the reaction Ir(acac)(CO)2* → Ir(acac)(CO)* + CO* on Ir(211), acac: acetylacetonate / optB88-vdW//rev-vdW-DF2 (remark: the same calculation in rev-vdW-DF2 missed its lab check) / activation barrier from the adsorbed reactant 0.01 eV / energy of the transition state relative to the gas-phase reactant -4.24 eV
the reaction Ta((CH3)3CNH)(NH)* → Ta((CH3)3CNH)N* + H* on N-terminated ε-TaN(10-11) / optB88-vdW//rev-vdW-DF2 (remark: the same calculation in rev-vdW-DF2 missed its lab check) / activation barrier from the adsorbed reactant 0.87 eV
elementary step *AlH(acac) → *AlH + *acac on the Al/Co termination of CoAl(110), acac: acetylacetonate / RPBE//rev-vdW-DF2 (remark: a much lower path may exist; an earlier saddle may be higher) / activation barrier from the adsorbed reactant 2.92 eV
Al(CH2CHCH2)* → Al* + CH2CHCH2* on the Al/Ir-terminated IrAl(110) surface / optB88-vdW//rev-vdW-DF2 (remark: the same calculation in rev-vdW-DF2 missed its lab check) / activation barrier from the adsorbed reactant 0.72 eV
bond scission of adsorbed CH3CHCHC that gives CH3CCHC* and H* on nickel (111) / r²SCAN+rVV10//rev-vdW-DF2 (remark: the same calculation in rev-vdW-DF2 missed its lab check) / activation barrier from the adsorbed reactant 0.47 eV
bond scission of adsorbed SiCl2SiCl3 that gives SiCl3* and SiCl2* on the Si-terminated (110) surface of Mo3Si / r²SCAN+rVV10//rev-vdW-DF2 (remark: the same calculation in rev-vdW-DF2 missed its lab check) / activation barrier from the adsorbed reactant 0.45 eV
the reaction SiHBr3* → SiHBr2* + Br* on Mo(110) / RPBE//rev-vdW-DF2 (remark: it probably has a faster way to split; the reactant is unbound in this method, so this means little) / activation barrier from the adsorbed reactant 0.02 eV
Ru(C2H5)Cl3(a) → RuCl3(a) + C2H5(a) on the ruthenium (0001) surface / rev-vdW-DF2 (remark: this method missed its lab check; further bonds break past the saddle) / activation barrier from the adsorbed reactant 0.56 eV
the reaction MoOCl* → MoO* + Cl* on Si-terminated hexagonal MoSi2(10-11) / optB88-vdW//rev-vdW-DF2 (remark: the same calculation in rev-vdW-DF2 missed its lab check) / activation barrier from the adsorbed reactant 0.95 eV
scission of chain-like *C6 into *CCCCC and *C on the (111) facet of Rh, chain-C6: a chain of bare carbon atoms / optB88-vdW//rev-vdW-DF2 (remark: the same calculation in rev-vdW-DF2 missed its lab check) / activation barrier from the adsorbed reactant 1.32 eV
CH2* dissociation to CH* + H* on the (110) face of the γ phase of TiAl, Al-terminated / r²SCAN+rVV10//rev-vdW-DF2 (remark: the same calculation in rev-vdW-DF2 missed its lab check; the slab's lower magnetic state isn't used) / activation barrier from the adsorbed reactant 0.48 eV
the reaction TiI3* → TiI2* + I* on Si-terminated C49-TiSi2(021) (axes a < c < b) / r²SCAN+rVV10//rev-vdW-DF2 (remark: the same calculation in rev-vdW-DF2 missed its lab check) / activation barrier from the adsorbed reactant 0.29 eV